* rock-salt SnTe (112̄0), slab thickness = 13.3 Å: vdW-DF2 electron affinity χ 4.34 eV; vs observed: SnTe (Fm-3m): electron affinity 4.2 eV (8e+20 carriers per cm³, from Al-Al2O3-SnTe junction, tunnelling)
* Ta₂CuO₆ (001) (space group P1̄, triclinic), slab thickness = 11.9 Å: r2SCAN+D3(BJ)-ATM (remark: not the ground state) electron affinity χ 3.85 eV